Within r²SCAN, cubic MnCoIrSn [#216] is found to have a sizes of spin moments (with spin-orbit coupling, Mn) of 3.67 μB, a sizes of spin moments (with spin-orbit coupling, Co) of 1.48 μB, a sizes of spin moments (with spin-orbit coupling, Ir) of 0.18 μB and a net spin moment (with spin-orbit coupling) of 5.11 μB per formula unit.
PuMn2Si2 [I4/mmm] was studied in r²SCAN, where its sizes of spin moments (with spin-orbit coupling, Pu) equals 4.64 μB and its sizes of spin moments (with spin-orbit coupling, Mn) equals 3.33 μB.